First-principles data

With r²SCAN, we obtain for a Ge-on-Al substitution in purple plague (AuAl$_{2}$) in Fm-3m (1 in 16) a substitutional energy of 0.97 eV.
With r2SCAN+SOC, we obtain for a Pd-on-Au substitution in WPt$_{6}$Au in P4/mmm (1 in 4) (remark: doubtful: it includes the strain energy of another functional's geometry) a substitutional energy of -0.24 eV.